Cu7PSe6 (P213) / DFT (r2SCAN) / CBM effective mass: 0.45 m0
HfMnZn17 (R3m) / DFT (r2SCAN) / electronic density of states N(EF) with SO coupling: 0.22 per eV per atom / cohesive energy with SOC: 1.86 eV/atom
BaRu2O6 (P-31m) / DFT (r2SCAN) / bulk elastic modulus: 100 GPa
BaAuSb3 (P21/m) / r2SCAN+rVV10 / Ba-5d N(EF) per eV per Ba atom: 0.23 / Au-5d N(EF) per eV per Au atom: 0.11 / Sb-5s N(EF) per eV per Sb atom: 0.049 / Sb-5p N(EF) per eV per Sb atom: 0.39